First-principles data

## Zr6PdBi2 (P-62m)
r2SCAN meta-GGA results
unscreened plasma energy of the conduction electrons: 3.15 eV
minimum principal-axis bare plasma energy ħω_p,min: 1.69 eV
first (lowest) plasmon energy: 15.97 eV
fraction of incident sunlight absorbed by an opaque specimen: 44 %
luminous transmittance of a 10 nm thick film: 25 %
width of the photon-energy range with hyperbolic dispersion: 0.00 eV

## TaAsPCl13 (Cmc21)
r2SCAN+rVV10 shifted to the HSE06 gap results
direct absorption onset at α = 1 μm⁻¹: 4.00 eV
calculated offset of the absorption onset above the band gap: 0.04 eV
direct absorption onset at α = 10 μm⁻¹: 4.17 eV
linear absorption coefficient (direct transitions, 589 nm): 0.00 per μm
ideal PCE at 0.5 μm absorber thickness (direct transitions only): 0.0 %

## KTl2F3 (Immm)
r2SCAN meta-GGA results
formation energy: -2.19 eV per atom

## CsGd2CuS4 (Cmcm)
r2SCAN+rVV10 results
centre of gravity of the occupied Cu 3d states with respect to the top of the valence band: -1.78 eV
occupation n_3p per S atom: 4.8
centre of gravity of the occupied S 3p states with respect to the top of the valence band: -2.85 eV

## BaAl2Ge2 (I4/mmm)
r2SCAN meta-GGA results
formation energy: -0.39 eV per atom

## Sr4Zn3Al (Pmm2)
r2SCAN meta-GGA results
average net Bader charge per Sr atom: 1.24 e
average net Bader charge per Zn atom: -1.39 e
average net Bader charge per Al atom: -0.77 e

## Sc6C2ON2 (C2/m)
r2SCAN meta-GGA results
PDOS(EF) of scandium 3d orbitals per eV per atom of Sc: 0.27
PDOS(EF) of carbon 2p orbitals per eV per atom of C: 0.10
PDOS(EF) of oxygen 2p orbitals per eV per atom of O: 0.015
PDOS(EF) of nitrogen 2p orbitals per eV per atom of N: 0.016

## Sc2Ir3Si4 (Cmce)
r2SCAN meta-GGA results
real permittivity ε′ at 633 nm: 1.0
dielectric loss factor ε″ at 633 nm wavelength: 15

## ScZr2AgN (P4/mmm)
r2SCAN meta-GGA results
reflection dip wavelength λ_dip: 610 nm
minimum reflectance of the dip: 45 %

## VAl8 (I4/mmm)
r2SCAN meta-GGA results
interband imaginary permittivity ε″ at 3 eV: 21
interband imaginary permittivity ε″ at 5 eV: 5.5

## GeSi2P4 (P-42m)
r2SCAN meta-GGA results
EFG tensor eigenvalue Vzz for P: -5.95 ×10²¹ V/m²
asymmetry parameter of the electric field gradient at P: 0.33

## CePd2In4 (Pnma)
r2SCAN meta-GGA results
volume per atom: 21.9 Å^3/atom

## CaZnHf2N4 (Cmcm)
r2SCAN meta-GGA results
CBM effective mass: 0.59 m₀

## Rb3NpPu3S8 (R-3m)
r2SCAN+rVV10 results
magnetic moment per atom: 1.20 Bohr magnetons per atom

## C12H4B2Br2Cl4 (C2/c)
r2SCAN+rVV10 results
elastic stiffness constant C46: 1.8 GPa

## La2IrPdZn (P4/nmm)
r2SCAN meta-GGA results
formation energy: -0.71 eV per atom